Simulation summary

* MnP-type cobalt monophosphide (101) surface: DFT (r2SCAN) surface energy σ 1.36 J m⁻²
* tetragonal barium tantalum oxynitride (BaTaO2N) in P4/mmm, tetragonal, (201) surface plane: r²SCAN+rVV10 ionization energy 4.60 eV
* Ti4TaC5 in I4/m: DFT (r2SCAN) theoretical density 6.94 g/cc, atomisation energy per atom 7.44 eV atom⁻¹, DOS at EF 0.20 per eV per atom
* monoclinic OsY8Si7O28 in Cm, monoclinic: r²SCAN0 maximum atomic magnetic moment μ_max 0.91 μ_B, μ_0M_s 0.04 T
* Zn2SnS4 in I-42m: DD-RSH-CAM with spin-orbit coupling calculated minimum direct energy gap less the fundamental gap with the dielectric-dependent range-separated hybrid DD-RSH-CAM 0.00 eV
* Sr3Mg16 in P63/mmc, (10-11) surface: DFT (r2SCAN) (remark: on the first side of (10−11), nearest to Sr) energy barrier for dissociating gaseous H2 on the surface (r²SCAN) 0.023 eV
* monoclinic Ba3Si2As4 (001) surface in C2/c, monoclinic: DFT (r2SCAN) surface energy σ 0.38 J m⁻²
* rhombohedral ordered Sr0.5Ca0.5O in R-3m, rhombohedral: hybrid DFT (HSE06) calculated direct gap Eg^dir 5.19 eV, calculated energy gap including spin-orbit interaction 4.93 eV, theoretical density 4.30 g/cc, energy above the convex hull of competing phases 27 meV/atom
* stannite Cu2ZnSiTe4 in I-42m: an optimally tuned hybrid (PBE-based, with a spin-orbit correction) calculated lowest direct band gap minus fundamental band gap from the optimally tuned hybrid 0.13 eV
* orthorhombic Pa2Pb2O7 in Cmmm, orthorhombic: DFT (r2SCAN) electronic dielectric permittivity εel (r2SCAN meta-GGA) 5.68
* trigonal TaTiN (01-11) surface in P3m1, trigonal: RPBE oxygen adsorption energy calculated with the RPBE functional -2.99 eV, E_ads of CO (RPBE) -2.35 eV, O adsorption energy minus CO adsorption energy (RPBE) -0.64 eV
* triclinic Cs8Mg4MoO4(SeO4)7·24H2O in P1, triclinic: DFT (r2SCAN) atomic volume 12.4 A^3/atom
* U2NiC3 in Pnma, (001) surface: DFT (r2SCAN) surface energy σ 1.86 J m⁻²
* Al2S3 in P-3m1: hybrid DFT (HSE06) calculated bandgap 1.96 eV; vs observed: Al2S3 (wurtzite): band gap = 4.1 eV (298 K)
* LaRhTeO6 in P-31c: hybrid DFT (HSE06) atomic volume 13.6 A^3/atom
* monoclinic Sr3Zr4VAs8O32 in C2, monoclinic: r²SCANh (remark: the magnetic order is undecided) maximum atomic magnetic moment μ_max 2.36 μ_B, μ_0M_s 0.05 T
* monoclinic barium dititanate (BaTi2O5) in C2, monoclinic: G₀W₀@r²SCAN (with r²SCAN's spin-orbit coupling added) calculated lowest direct energy gap at the G0W0 level including spin–orbit interaction 4.66 eV, calculated energy of the minimum direct gap above Eg in G₀W₀ with SO coupling 0.56 eV
* monoclinic Zr4N3 (31-1) surface in C2/m, monoclinic: DFT (r2SCAN) WF 2.79 eV
* rhombohedral W16Sc15LaN48 in R3, rhombohedral: r²SCANh calculated bandgap 2.33 eV
* Ba6Ni5O15 in R32, (01-12) surface: RPBE hydrogen adsorption energy calculated with the RPBE functional -1.90 eV
* cubic Tc2WTi in Fm-3m, cubic: DFT (r2SCAN) enthalpy of formation -0.45 eV atom⁻¹
* hexagonal Hf3SiN2 (10-10) surface in P63/mmc, hexagonal: DFT-PBEsol WF 3.12 eV
* triclinic ordered HgI1.75Br0.25 in P-1, triclinic: hybrid DFT (HSE06) calculated direct gap Eg^dir 2.05 eV, calculated energy gap including spin-orbit interaction 1.74 eV
* tetragonal PtSmSi (110) surface in I41md, tetragonal: DFT (r2SCAN) WF 3.83 eV